{"formula": "silicon dangling bond with two Si neighbors and one O neighbor, near the interface between Si(001) and SiO2", "case": "1.2 Å into the Si from interface 1, total charge 0, reaction: Si-H + H2O → Si-OH + H2", "xc": "r²SCAN+rVV10", "remark": "one path at one site in one model; the products have a lower arrangement; not checked against measurements", "product-state energy referenced to the isolated neutral passivated defect and gaseous H2O [eV]": -0.45}